DFT results

At the PBE level, a neutral Te-on-Ir antisite in IrTe2 (Pa-3) (24-atom cell, Te-rich) shows an E_f of 2.27 eV.